DFT results

Crystal & System & Theory & Remark & Result \\
\hline
Ir(CH$_2$CHCH$_2$)(CO)$_3$ adsorbed on Ir(211) with an O precoverage of 7.7 nm⁻² & 1.82 nm² cell & rev-vdW-DF2 & an adsorbed state may be short-lived; it may split as it lands & net Bader charge of the adsorbate 0.07 e; work-function difference between the surface with and without the adsorbate -0.56 eV; ω$_{max}$ of the adsorbate (harmonic) 3125 cm^-1 \\
alpha-quartz SiO$_2$ & Mg substitutional on Si neighboring an O monovacancy (Mg$_{Si}$–V$_{O}$), net spin 0 μB at charge 0 and 1 μB at charge -1, in a metastable form at charge 0 & HSE06 hybrid DFT & it has rearranged away from the named sites; such energies were too low in their lab check & vertical emission energy for radiative capture of an electron by the defect in charge state 0 0.69 eV; E$_{abs}$ for electron photoemission to the conduction band from q = -1 (vertical) 5.97 eV; vertical photoluminescence energy for hole capture at charge -1 1.85 eV; vertical optical transition energy for hole ionization at q = 0 7.13 eV \\